According to r2SCAN, Ga6TiSc5 in C2/m has an avg. Bader charge (Sc) of 1.32 e, an avg. Bader charge (Ti) of 0.96 e and an avg. Bader charge (Ga) of -1.26 e.